La₂PtZn₂ (space group C2/m) was studied in DFT (r2SCAN), where its mean Bader charge on lanthanum atoms equals 1.38 e, its mean Bader charge on platinum atoms equals -1.60 e and its mean Bader charge on zinc atoms equals -0.58 e.
Within r2SCAN+rVV10, FrNaPo (space group P4/nmm) is found to have a mean Bader charge on francium atoms of 0.71 e, a mean Bader charge on sodium atoms of 0.81 e and a mean Bader charge on polonium atoms of -1.51 e.
Within DFT (r2SCAN), Hf5Sn3S (space group P63/mcm) is found to have a mean Bader charge on hafnium atoms of 1.23 e, a mean Bader charge on tin atoms of -1.55 e and a mean Bader charge on sulfur atoms of -1.50 e.
Within r2SCAN+U, Sr2Cu2GaAlO7 (space group Ima2) is found to have a mean Bader charge on strontium atoms of 1.61 e, a mean Bader charge on copper atoms of 1.11 e, a mean Bader charge on gallium atoms of 1.84 e, a mean Bader charge on aluminum atoms of 2.56 e and a mean Bader charge on oxygen atoms of -1.41 e.
Within DFT (r2SCAN), SrLaMg2 (space group Fm-3m) is found to have a mean Bader charge on strontium atoms of 1.16 e, a mean Bader charge on lanthanum atoms of 0.60 e and a mean Bader charge on magnesium atoms of -0.88 e.
Ga₂HfNi (space group Cmcm) was studied in DFT (r2SCAN), where its mean Bader charge on hafnium atoms equals 1.54 e, its mean Bader charge on nickel atoms equals -0.86 e and its mean Bader charge on gallium atoms equals -0.34 e.
Ca₆Fe₂Sn₇ (space group C2/m) was studied in DFT (r2SCAN), where its mean Bader charge on calcium atoms equals 1.37 e, its mean Bader charge on iron atoms equals -0.11 e and its mean Bader charge on tin atoms equals -1.14 e.
Within r2SCAN+rVV10, K₄Np₃Se₈Tl (space group R-3m) is found to have a mean Bader charge on potassium atoms of 0.80 e, a mean Bader charge on thallium atoms of 0.59 e, a mean Bader charge on neptunium atoms of 1.85 e and a mean Bader charge on selenium atoms of -1.17 e.
Within r2SCAN+rVV10, As₂S₃Sn₆Te (space group C2/m) is found to have a mean Bader charge on tin atoms of 0.87 e, a mean Bader charge on arsenic atoms of -0.80 e, a mean Bader charge on tellurium atoms of -0.65 e and a mean Bader charge on sulfur atoms of -0.99 e.
Within DFT (r2SCAN), MgPt₂SrZn (space group I-4m2) is found to have a mean Bader charge on strontium atoms of 1.42 e, a mean Bader charge on magnesium atoms of 1.56 e, a mean Bader charge on platinum atoms of -1.60 e and a mean Bader charge on zinc atoms of 0.21 e.
Ru3Ga2Ge (space group Cmmm) was studied in DFT (r2SCAN), where its mean Bader charge on ruthenium atoms equals -0.52 e, its mean Bader charge on gallium atoms equals 0.58 e and its mean Bader charge on germanium atoms equals 0.38 e.
Within r2SCAN+U, F₉Rb₅U (space group Cmc2₁) is found to have a mean Bader charge on rubidium atoms of 0.90 e, a mean Bader charge on uranium atoms of 2.87 e and a mean Bader charge on fluorine atoms of -0.82 e.
La3Co2Ga4 (space group C2/m) was studied in DFT (r2SCAN), where its mean Bader charge on lanthanum atoms equals 1.30 e, its mean Bader charge on cobalt atoms equals -0.52 e and its mean Bader charge on gallium atoms equals -0.72 e.
Fe₄MoRu (space group F-43m) was studied in DFT (r2SCAN), where its mean Bader charge on molybdenum atoms equals 0.60 e, its mean Bader charge on iron atoms equals -0.02 e and its mean Bader charge on ruthenium atoms equals -0.50 e.
AuTaS2 (space group P-6m2) was studied in DFT (r2SCAN), where its mean Bader charge on gold atoms equals 0.17 e, its mean Bader charge on tantalum atoms equals 1.64 e and its mean Bader charge on sulfur atoms equals -0.90 e.
Within DFT (r2SCAN), Mg₂Zn (space group Pnma) is found to have a mean Bader charge on magnesium atoms of 1.41 e and a mean Bader charge on zinc atoms of -2.82 e.